First-principles data

When hexagonal CoInO₃ (P6₃/mmc, no. 194) is calculated with PW91, the magnetic moment per atom is 0.34 μ_B/atom.